crystal  system  method  remark  log10 of the rate constant in cm³ molecule⁻¹ s⁻¹ (100 °C, high-pressure limit)  log10 of the rate constant in cm³ molecule⁻¹ s⁻¹ (200 °C, high-pressure limit)  log10 of the rate constant in cm³ molecule⁻¹ s⁻¹ (300 °C, high-pressure limit)  log10 of the rate constant in cm³ molecule⁻¹ s⁻¹ (400 °C, high-pressure limit)
reaction of Ga(CH3)3 with PH3 to form Ga(CH3)2(PH2) and CH4 in the gas phase  -  transition-state theory with Eckart tunneling on PW6B95-D3(BJ)//ωB97X-D3(BJ)  the same calculation in ωB97M-V missed its lab check on rates  -28.0  -25.0  -22.9  -21.4
SiCl(CH3)3 + GeH4 → SiHCl(CH3)2 + GeH3CH3 (gas-phase ligand exchange)  -  transition-state theory with Eckart tunneling on CCSD(T)//ωB97X-D3(BJ)  not checked against measurements; its basis overbinds saddles with such heavy atoms, so the barrier is probably too low  -59.2  -49.6  -43.3  -38.9
SnCl2 + BBr3 → SnBrCl + BBr2Cl (gas-phase ligand exchange)  -  transition-state theory with Eckart tunneling on PBE0-D3(BJ)//ωB97X-D3(BJ)  not checked against measurements; overstated, as the saddle lies below the reactants  -12.8  -13.3  -13.6  -13.8
VOCl3 + SiH2I2 → VOCl2I + SiH2ClI (gas-phase ligand exchange)  -  transition-state theory with Eckart tunneling on r²SCAN-D4//ωB97X-D3(BJ)  not checked against measurements  -29.0  -26.2  -24.3  -22.9
gas-phase ligand exchange Cu(dmap)2 + Al(CH3)2Cl → Cu(dmap)Cl + Al(dmap)(CH3)2  dmap: 1-dimethylamino-2-propoxide  transition-state theory with Eckart tunneling on PBE0-D3(BJ)//ωB97X-D3(BJ)  not checked against measurements; in ωB97M-V at 300 °C it's limited by collisions, so only an upper bound; overstated, as the saddle lies below the reactants; the pair may be trapped as a complex  -9.6  -9.5  -9.5  -9.8
Sn(CH3)4 + Si2H6 → SnH(CH3)3 + CH3SiH2SiH3 (gas-phase ligand exchange)  -  transition-state theory with Eckart tunneling on r²SCAN-D4//ωB97X-D3(BJ)  not checked against measurements  -46.6  -39.8  -35.2  -32.1
the gas-phase protolysis BBr3 + CH3CH2OH → BBr2OCH2CH3 + HBr  -  transition-state theory with Eckart tunneling on r²SCAN-D4//ωB97X-D3(BJ)  the same calculation in ωB97M-V missed its lab check on rates  -13.8  -14.0  -14.1  -14.1
the gas-phase reaction HfCpCl3 + SiCl(OSiH3)3 → HfCl4 + Si(OSiH3)3(cyclo[CHCHCHCHCH])  second reactant: a molecular model of a chloride; surface modeled: silica  transition-state theory with Eckart tunneling on ωB97M-V//ωB97X-D3(BJ)  not checked against measurements  -46.1  -40.1  -36.1  -33.3